Computed values

adlayer of TaCp on Al-terminated Al3Ta(110), surface cell area 1.86 nm² | optB88-vdW//rev-vdW-DF2 (remark: not checked against measurements; lies above a mixture of thinner and denser layers in rev-vdW-DF2) | mean formation energy per adsorbate (1.6 per nm², against Ta(s), CH4(g) and H2(g)): 4.72 eV | mean formation energy per adsorbate (2.2 per nm², against Ta(s), CH4(g) and H2(g)): 4.77 eV
amorphous Si3N4 with 4.3 NH2 and 4.3 NH sites per square nanometer on which Mo(cht)(CO)3 has released CO to leave adsorbed Mo(cht)(CO)2, reaction Mo(cht)(CO)2* + H2 → MoH(CO)2(cht·H)*, 1.16 nm² supercell | r2SCAN+rVV10 (remark: not checked against measurements; a lower path may exist; its edge-sharing tetrahedra may be unusually reactive; one patch of a glass that a learned potential made; the slab has a lower form) | activation barrier (from the adsorbed state): 1.22 eV | transition-state energy (relative to the separated reactants): 1.14 eV